DFT results

HSE06 run on orthorhombic La4CoPdN4 [Cmmm, no. 65] finished: largest spin moment on one atom = 1.832 μB
r2SCAN run on tetragonal Nb8Mo [I4/mmm, no. 139] finished: lattice constant a = 9.867 Å, lattice constant c = 3.273 Å, density = 8.746 g/cm³, mean distance to the nearest neighbour = 2.818 Å